First-principles data

| Crystal | System | Method | Remark | Mean bulk cation–anion polar displacement along the out-of-plane direction [Å] |
|---|---|---|---|---|
| wurtzite Al0.67Sc0.33N(0001) thin-film capacitor with its top and bottom Pd(110) electrodes shorted together | 8 cation monolayers, chemically ordered with zigzag rows of the minor cation, single-domain state, abrupt contacts to fcc Pd strained onto the film | r2SCAN+rVV10 | not checked against measurements | 0.50 |